DFT results

Task: estimate the r²SCAN+rVV10 result for the band of the O-H stretch of weakly hydrogen-bonded OH bonded to Hf and Si (one mode per cell) at the reacting site before the step O-H* + (O)2HfCl2* → (O)3HfCl* + HCl (earlier: HfCl4 binds at O-H and loses Cl as HCl, then the grafted group loses Cl as HCl to another O-H) on a-SiO2 (4.1 OH/nm²) (supercell cross-section 1.5 nm²) (remark: one small patch, and a learned potential made the glass).
Answer: mean length of the stretching bonds 0.971 Å, Cartesian force constant between the bond's two atoms (along the bond) 45.1 eV/Å² and hydrogen-bond length from H to Cl 2.37 Å